DFT results

When the (100) surface of GaAl2BN4 (space group I-4) (8.5 Å film) is calculated with DFT-r2SCAN (remark: doubtful: a missing or small moment may come from starting with too little spin, or none), the valence band maximum below the vacuum level is 5.95 eV.

We ran DFT-r2SCAN on the (001) surface of BaSn2O3 (space group Imma) (5.1 Å film) and found that its valence band maximum below the vacuum level is 4.47 eV.

When a (100)-oriented ordered Mg0.5Zn0.5O surface (space group #51) (10.6 Å thin film) is calculated with DFT-r2SCAN, the valence band maximum below the vacuum level is 5.32 eV.

When a (100)-oriented BeHg3S4 surface (space group #121) (11.2 Å thin film) is calculated with DFT-HSE06, the valence band maximum below the vacuum level is 6.95 eV.

We ran DFT-r2SCAN on a (001)-oriented Ge5Si surface (space group #12) (10.2-Å-thick slab passivated with hydrogen) and found that its valence band maximum below the vacuum level is 4.81 eV.

When a (11-20)-oriented ordered Cd0.2Hg0.4Zn0.4S surface (space group #160) (8.0 Å thin film) is calculated with PBEsol+D3(BJ), the valence band maximum below the vacuum level is 5.91 eV.

When a (100)-oriented SrZnOTe surface (space group #36) (8.5 Å thin film) is calculated with DFT-HSE06, the valence band maximum below the vacuum level is 5.38 eV.

When the (100) surface of Pb4SnSe2Te3 (space group Imm2) (8.9 Å film) is calculated with DFT-HSE06, the valence band maximum below the vacuum level is 4.89 eV.

When a (010)-oriented ordered Mg0.5Zn0.5Se0.75Te0.25 surface (space group #8) (8.3 Å thin film) is calculated with HISS, the valence band maximum below the vacuum level is 6.75 eV.

We ran HSEsol on a (010)-oriented Cd2HgS2Se surface (space group #44) (6.3 Å thin film) and found that its valence band maximum below the vacuum level is 6.10 eV.

When the (010) surface of Be2HgZnS4 (space group Cm) (9.2 Å film) is calculated with DFT-r2SCAN, the valence band maximum below the vacuum level is 6.13 eV.

When Pb on the Sn site (PbSn) in a sheet of SnPt2Se6 (substitution level 1/4) is calculated with DFT-HSE06, the valence band maximum below the vacuum level is 6.28 eV.

When a (100)-oriented KNaMoO2F4 surface (space group #129) (6.0 Å thin film) is calculated with HISS, the valence band maximum below the vacuum level is 9.24 eV.

We ran MS1 on the (110) surface of cesium peroxide (CsO) (space group #64) (15.9 Å thin film) and found that its valence band maximum below the vacuum level is 1.79 eV.

We ran vdW-DF-cx on a 2D slab of InSbSe3 (space group #156) (3L) (remark: doubtful) and found that its valence band maximum below the vacuum level is 4.72 eV.

When a (110)-oriented ordered Sr0.5Ca0.5O surface (space group #123) (7.4 Å thin film) is calculated with DFT (LDA), the valence band maximum below the vacuum level is 3.48 eV.